Q: What does HSE06 give for NiTiAl2 [P3m1, no. 156]?
A: The computed band-gap energy is 0.00 eV.

Q: What does HSE06 give for TaSi5Mo2Ru4 [I4/mmm]?
A: The enthalpy of formation is -0.54 eV/atom.